First-principles data

Ga6AlP6As in R3m, neutral antisite P on the Ga sublattice (P_Ga) (site 5 of 6), 42 atoms/cell by LDA => computed ε(lowest unoccupied) − ε(highest occupied) 0.141 eV, computed width of the largest electronic gap close to E_F 0.233 eV
ScAl2N3 in Cm, C substituting for N (C_N) (site 2 of 6), 16.7% C doping by HSE06 => computed ε(lowest unoccupied) − ε(highest occupied) 0.000 eV
In2Ga3PSb4 in Cm by HSE06 => computed ε(lowest unoccupied) − ε(highest occupied) 0.025 eV
MgZnSe2 in P3m1, Sb substituting for Se (site 6 of 6), 16.7% Sb by LDA => computed ε(lowest unoccupied) − ε(highest occupied) 0.000 eV
2H-MoTe2 in P63/mmc, La substituting for Mo (La_Mo), 1 out of 8 by r²SCAN+rVV10 => computed ε(lowest unoccupied) − ε(highest occupied) 0.000 eV
LaAgO in P4/nmm, Pb substituting for Ag (Pb_Ag), 1 out of 8 by r²SCAN+rVV10 => computed ε(lowest unoccupied) − ε(highest occupied) 0.000 eV
In3PAs2 in Pm, Ga substituting for In (Ga_In) (site 4 of 6), 1 out of 12 by PBEsol => computed ε(lowest unoccupied) − ε(highest occupied) 0.000 eV
Ta2Nb3V2N7 in P3m1 by PBEsol => computed ε(lowest unoccupied) − ε(highest occupied) 0.000 eV
Cu2HgGeS3Se in Cm by LDA => computed ε(lowest unoccupied) − ε(highest occupied) 0.039 eV
Nb2RuSi2 in C2/m by HSE06 => computed ε(lowest unoccupied) − ε(highest occupied) 0.133 eV
In4Al3Sb7 in Imm2, Pb substituting for In (site 2 of 2), 1 in 8 by PBEsol => computed ε(lowest unoccupied) − ε(highest occupied) 0.000 eV
NaSrLaF6 in P3, O substituting for F (next to 8 F, 1 La, 1 Na and 2 Sr), 16.7% O by evGW0@r²SCAN => computed ε(lowest unoccupied) − ε(highest occupied) 5.673 eV
TiSn3S6Se2 in P3m1, neutral Sn vacancy (site 3 of 3), 36-atom cell by HSE06+D3(BJ) => computed ε(lowest unoccupied) − ε(highest occupied) 0.000 eV
Ca4PrB3O10 in Cm by HISS => computed ε(lowest unoccupied) − ε(highest occupied) 6.182 eV, largest atomic spin magnetic moment 1.889 μB
K2ScTlBr6 in R3, neutral missing Br atom (v_Br) (site 2 of 2), 30 atoms/cell by HSE06 => computed ε(lowest unoccupied) − ε(highest occupied) 0.050 eV, cell spin magnetic moment 1 μB, largest atomic spin magnetic moment 0.545 μB
Rb2N3I in P4/mbm, Ge substituting for N (Ge_N) (5-fold site), 1 out of 12 by TASK => computed ε(lowest unoccupied) − ε(highest occupied) 0.755 eV
Tl2Po in P3, Sb substituting for Po (site 1 of 3), 11.1% Sb by HSE06 (remark: doubtful: the moment doesn't fit the electron count, so bands are partly filled on this k-mesh) => computed ε(lowest unoccupied) − ε(highest occupied) 0.000 eV, cell spin magnetic moment 0.750 μB, largest atomic spin magnetic moment 0.192 μB
Sn2GeS3Se3 in P3m1 by LDA => computed ε(lowest unoccupied) − ε(highest occupied) 0.182 eV
15R-SiC, Mo substituting for Si (Mo_Si) (site 5 of 5), 20% Mo doping by PBEsol => computed ε(lowest unoccupied) − ε(highest occupied) 0.000 eV
GaAlNP in Pmn21 by sX-LDA => computed ε(lowest unoccupied) − ε(highest occupied) 0.000 eV
Al6C3N2 in R-3m by HSE06 => computed ε(lowest unoccupied) − ε(highest occupied) 0.373 eV
Ga5AlAs5Sb in Pm, neutral missing Ga atom (v_Ga) (site 4 of 5), 24 atoms/cell by LDA => computed ε(lowest unoccupied) − ε(highest occupied) 0.000 eV
In3N2As in P3m1, Sn substituting for In (site 1 of 6), 1 in 18 by LDA => computed ε(lowest unoccupied) − ε(highest occupied) 0.000 eV
MgCd5S4Te2 in P3m1, Sb substituting for Te (next to 4 Cd), 1 in 8 by HSE06 => computed ε(lowest unoccupied) − ε(highest occupied) 0.000 eV
LiCl2 in P-1, neutral missing Cl atom (v_Cl) (1-fold site), 24 atoms/cell by HSE06 => computed ε(lowest unoccupied) − ε(highest occupied) 2.608 eV, cell spin magnetic moment 1 μB, largest atomic spin magnetic moment 0.509 μB
TiPdSi in Pnma, Bi substituting for Ti (Bi_Ti), 1 out of 8 by optB86b-vdW => computed ε(lowest unoccupied) − ε(highest occupied) 0.000 eV
CuSiO3 in Pmma, Ti substituting for Si (Ti_Si), 25% Ti doping by PBEsol+SOC (remark: not the ground state) => computed ε(lowest unoccupied) − ε(highest occupied) 0.321 eV
TlGaF6 in R-3, neutral Ga vacancy, 32-atom cell by LDA => computed ε(lowest unoccupied) − ε(highest occupied) 0.620 eV
In5GaP4Sb2 in Pm, Al substituting for In (Al_In) (site 1 of 5), 1 out of 10 by PBEsol => computed ε(lowest unoccupied) − ε(highest occupied) 0.000 eV
sillimanite (Al2SiO5) in Pnma, Ni substituting for Al (6-fold site), 1 in 8 by HSE06 => computed ε(lowest unoccupied) − ε(highest occupied) 2.767 eV, cell spin magnetic moment 1 μB, largest atomic spin magnetic moment 0.922 μB
rock-salt SnSe, Te substituting for Se (Te_Se), 1 out of 16 by LDA => computed ε(lowest unoccupied) − ε(highest occupied) 0.000 eV
Sc2In3Ga3N8 in P3m1, Si substituting for Ga (Si_Ga) (site 1 of 3), 1 out of 12 by HSE06 => computed ε(lowest unoccupied) − ε(highest occupied) 0.000 eV